formula, symmetry, method, result
Na3NbO4, C2/m, hybrid DFT (HSE06), calculated bandgap energy 5.62 eV
TlMnF4, C2/c, r2SCAN+U, net magnetic moment μ 0.67 μB/atom
tetragonal Ti2IrZn, P4/mmm, DFT (r2SCAN), perceptual lightness L* 79; CIELAB red-green coordinate a* -2; CIELAB yellow-blue coordinate b* 9; CIELAB chroma C* 10
hexagonal Mg4NiCu, P6_222, DFT (r2SCAN), elastic stiffness C11 123 GPa; elastic stiffness C12 40.6 GPa; elastic stiffness C13 33.5 GPa; elastic stiffness C33 135 GPa; elastic stiffness C44 21.3 GPa
triclinic Rb4CoSi2O7, P-1, hybrid DFT (HSE06), calculated bandgap energy 3.69 eV
tetragonal Hf2WFe5B2, P4/mbm, DFT (r2SCAN), (ρλ)_max (worst transport axis) 112 ×10⁻¹⁶ Ω m²
Na3AlH6, P21/c, DFT (r2SCAN), avg. Bader charge (Na) 0.85 e; avg. Bader charge (Al) 2.36 e; avg. Bader charge (H) -0.82 e
MnIn5, I4/mcm, DFT (r2SCAN), heat of formation -0.01 eV per atom
Sn2OF5, C2/m, DFT (r2SCAN), calculated Eg^dir (with SOC) 3.13 eV
monoclinic Sc2Ti3Si4, P2_1/c, DFT (r2SCAN), 3d-projected local density of states at the Fermi level per eV per scandium atom 0.77; 3d-projected local density of states at the Fermi level per eV per titanium atom 1.31; 3p-projected local density of states at the Fermi level per eV per silicon atom 0.093
AgTiTeO6, C2/c, DFT (r2SCAN), occupation n_5p per Te atom 1.2; normalized first moment of the occupied Te 5p projected density of states about the VBM -5.84 eV; occupation n_2p per O atom 4.9; normalized first moment of the occupied O 2p projected density of states about the VBM -2.97 eV
Cu2S, R-3m, DFT (r2SCAN), hydrostatic pressure coefficient of the energy gap -230 meV/GPa; calculated dE_g/d ln V 4.12 eV; calculated volume deformation potential of the minimum direct band gap 3.67 eV; bulk modulus −V(∂P/∂V) 17.9 GPa
hexagonal Zr6IrSn2, P-62m, DFT (r2SCAN), V/N 22.0 Å3/atom
NH4PH2S2, Cmme, r2SCAN+rVV10, heat of formation -0.33 eV per atom
monoclinic Sr8PdGa2, C2/m, r2SCAN+rVV10, occupation n_4d per Pd atom 9.8; Pd 4d-band center vs. EF (occupied states) -3.07 eV; occupation n_4s per Ga atom 1.7; Ga 4s-band center vs. EF (occupied states) -5.72 eV; occupation n_4p per Ga atom 3.3; Ga 4p-band center vs. EF (occupied states) -0.97 eV
monoclinic C6H18N4O4, P2_1/c, r2SCAN+rVV10, effective mass of holes at 3° to the ab-plane normal 8.6 m_0; hole eff. mass (b direction) 10 m_0
hexagonal Ti6GaP2, P-62m, DFT (r2SCAN), reflectivity (450 nm) 49 %; reflectivity (550 nm) 48 %; reflectivity (633 nm) 62 %; reflectivity (650 nm) 62 %
monoclinic KNa3Au2As2, Pm, DFT (r2SCAN), calculated Eg^dir (with SOC) 0.82 eV
rhombohedral Ba2MgB2S6, R-3m, DFT (r2SCAN), Vzz at the S nucleus -9.10 ×10²¹ V/m²; EFG asymmetry parameter η at the S site 0.93; S quadrupolar coupling constant CQ (absolute value) 15.3 MHz; position of the highest-frequency peak in the sulfur NQR spectrum 8.67 MHz
tetragonal Ba4Co2Se4I5, I4/m, r2SCAN+rVV10, Co quadrupolar coupling constant CQ (absolute value) 101 MHz; position of the highest-frequency peak in the cobalt NQR spectrum 21.7 MHz; Vzz at the Se nucleus -16.1 ×10²¹ V/m²; EFG asymmetry parameter η at the Se site 0.75
tetragonal TlBiSnBr6, P4_2nm, r2SCAN+rVV10, occupation n_6s per Tl atom 2.0; normalized first moment of the occupied Tl 6s projected density of states about the VBM -3.91 eV; occupation n_6p per Tl atom 0.8; occupation n_6s per Bi atom 2.0; normalized first moment of the occupied Bi 6s projected density of states about the VBM -10.37 eV; occupation n_6p per Bi atom 2.0
trigonal BaSrCu2Ge2, P-3m1, DFT (r2SCAN), elastic stiffness C11 94.1 GPa; elastic stiffness C12 55.4 GPa; elastic stiffness C13 29.6 GPa; elastic stiffness C33 80.5 GPa; elastic stiffness C44 27.5 GPa; elastic stiffness C14 1.3 GPa
triclinic C24H18Cl2N2PdS2, P-1, r2SCAN+rVV10, S quadrupolar coupling constant CQ (absolute value) 28.1 MHz; position of the highest-frequency peak in the sulfur NQR spectrum 15.1 MHz; Vzz at the Cl nucleus 17.6 ×10²¹ V/m²; EFG asymmetry parameter η at the Cl site 0.21; Cl quadrupolar coupling constant CQ (absolute value) 34.7 MHz; position of the highest-frequency peak in the chlorine NQR spectrum 17.5 MHz
tetragonal ZrRhPtGa, I-4m2, DFT (r2SCAN), Vzz at the Ga nucleus 2.60 ×10²¹ V/m²; EFG asymmetry parameter η at the Ga site 0.00; Ga quadrupolar coupling constant CQ (absolute value) 10.7 MHz; position of the highest-frequency peak in the gallium NQR spectrum 5.37 MHz
orthorhombic NbOF3, Cmcm, r2SCAN+rVV10 shifted to the HSE06 gap, refractive index n along [100] at λ = 589 nm 1.82; index of refraction for b-polarized light (589 nm) 1.86; index of refraction along c at a wavelength of 589 nm 2.00
orthorhombic RbNa8Ga3P6, Pnma, DFT (r2SCAN), me* 1.40 m_0
monoclinic CsKFeCl4, P2_1, hybrid DFT (HSE06), "calculated smallest direct band-gap energy Eg,dir 3.65 eV"
orthorhombic Rh2Pt3Sn, Fddd, DFT (r2SCAN), m(Rh) 0.58 Bohr magnetons
Cs2HfCl4F2, C2/m, r2SCAN+rVV10, me* 2.80 m_0
CaV2O2F8, C2/m, r2SCAN+rVV10, average Bader volume per Ca atom 11.7 Å^3; average Bader volume per V atom 6.4 Å^3; average Bader volume per O atom 17.3 Å^3; average Bader volume per F atom 14.0 Å^3
tetragonal CaYCo4Ge4, P4/mmm, DFT (r2SCAN), "unscreened plasma frequency 3.20 eV; vF,rms 4.00 ×10⁵ m/s; ρ0 × λ 20.2 ×10⁻¹⁶ Ω m²; min. plasma freq. 3.15 eV; maximum plasma frequency 3.22 eV; resistivity × MFP along the best axis 19.8 ×10⁻¹⁶ Ω m²"
orthorhombic YSc3Se4, Cmmm, DFT (r2SCAN), elastic stiffness C11 141 GPa; elastic stiffness C12 26.2 GPa; elastic stiffness C13 92.0 GPa; elastic stiffness C22 209 GPa; elastic stiffness C23 26.4 GPa; elastic stiffness C33 140 GPa